LDA run on Mo3VGe5Si3 [Pm, no. 6], neutral point defect Vac_Si (next to 2 Ge, 2 Mo and 2 V), 24-atom host supercell finished: DOS near E_F (about ±0.4 eV) = 0.502 states/eV per atom
rVV10 run on cobalt nickel oxide Co3NiO8 [R-3m, no. 166] finished: lowest optical-branch frequency at the BZ center (negative for an imaginary mode) = 199.5 cm⁻¹
PBEsol run on intermetallic IrCoNiAl3 [P3m1, no. 156], point defect Ag_Ni, 1 out of 6 finished: DOS near E_F (about ±0.4 eV) = 0.579 states/eV per atom, maximum local spin moment = 0.002 Bohr magnetons
PBEsol run on strontium tantalum oxide Sr15TaO16 [Im-3m, no. 229] finished: unit cell dimension a = 10.14 angstrom
r2SCAN run on Al4Ga4N7As [Cm, no. 8] finished: unit cell dimension a = 21.96 angstrom, unit cell dimension b = 3.242 angstrom, c lattice constant = 5.643 angstrom, β (conventional cell) = 104.8 deg
PBEsol+D3(BJ) run on tin arsenide SnAs [P63/mmc, no. 194], (10-10) surface plane, thickness t = 13.7 Å finished: WF = 4.81 eV
PBEsol run on intermetallic AgInSn (11-20) surface [R3m, no. 160], thickness t = 6.7 Å finished: E_surf = 0.42 J/m^2
PBEsol run on EuNiSi2 [Cmcm], (001) surface, 4.0 Å film (remark: not the ground state) finished: average nearest-neighbour interatomic distance = 2.445 angstrom, film thickness (nucleus to nucleus) = 2.349 angstrom, shortest nearest-neighbor distance = 2.221 angstrom
LDA run on intermetallic IrRh3 (1 1 0) surface [Pmmm, no. 47], thickness t = 10.9 Å (remark: doubtful: it includes the strain energy of another functional's geometry) finished: E_surf = 2.71 J/m^2
HSE03+SOC run on intermetallic AgPd5Al9 [R3, no. 146] (remark: doubtful: it includes the strain energy of another functional's geometry) finished: ΔH_mix relative to Ag2Al3 (P-3m1) and Pd2Al3 (P-3m1) = -20.74 meV per atom
r2SCAN run on Sc5Al3 [P4/mmm], (110) surface, 11.0 Å film finished: DOS near E_F (about ±0.2 eV) = 1.030 states/eV per atom
PBEsol run on intermetallic Ti2MoPd [P4/mmm, no. 123], point defect Hf_Mo, 1 out of 8 finished: substitutional energy = 0.77 eV
PBEsol run on RbNiBr3 [P63/mmc], (10-10) surface, 6.3 Å film (remark: not the ground state) finished: ionization potential (IP) = 4.68 eV
SevenNet-l3i5+D3(BJ) (machine-learned potential) run on GaAl5As4Sb2 [P2] finished: ΔH_f = -0.28 eV atom⁻¹
HSE06 run on MgCo5Ga4 [P4/mmm], (110) surface, 4.1 Å film (remark: doubtful) finished: magnetic moment = 0.85 μB per atom
MACE-MPA-0 (machine-learned potential) run on IrSrBN (1 0 0) surface [P4/nmm, no. 129], thickness t = 13.1 Å finished: E_surf = 1.43 J/m^2
r2SCAN+rVV10 run on Cd3PbSSe3 [Pmm2, no. 25], point defect Sb_Pb, 1 out of 4 finished: calculated largest energy gap near the Fermi level = 0.769 eV, calculated energy gap between occupied and unoccupied states = 0.769 eV
PBEsol run on Th3As4 [I-43d], Sn substituting for As, 1 in 16 (remark: doubtful) finished: refractive index n (λ = 589 nm) = 4.485
PBEsol run on intermetallic TaWRu6 [P4/mmm, no. 123], neutral point defect B_i, 32-atom host supercell finished: DOS near E_F (about ±0.4 eV) = 0.891 states/eV per atom
HSE06 run on strontium calcium oxide Sr5CaO6 [C2/m, no. 12] finished: calculated largest energy gap near the Fermi level = 4.844 eV, calculated energy gap between occupied and unoccupied states = 4.844 eV
PBEsol run on yttrium indium telluride YIn3Te4 [R-3m, no. 166], neutral point defect V_In (site 1 of 2), 32-atom host supercell finished: DOS near E_F (about ±0.4 eV) = 0.380 states/eV per atom
r2SCAN run on Mn3CoSe4 [P-43m] (remark: not the ground state; doubtful: it includes the strain energy of another functional's geometry) finished: ΔH_f = -0.49 eV atom⁻¹
PBEsol run on vanadium tungsten silicide VW2Si6 [I4/mmm, no. 139], (1 1 0) surface plane, thickness t = 6.7 Å finished: DOS near E_F (about ±0.2 eV) = 0.788 states/eV per atom
r2SCAN run on beryllium cadmium sulfide BeCd3S4 [I-42m, no. 121], (1 0 0) surface plane, thickness t = 11.2 Å finished: E_vac − E_CBM = 5.24 eV